crystal & space group & functional & r2SCAN work of adhesion to Ru(0001) [J/m2] & r2SCAN wetting ratio with Ru(0001) \\
\hline
Nb₅Al & Cmmm, #65 & r2SCAN & 4.42 & 0.786 \\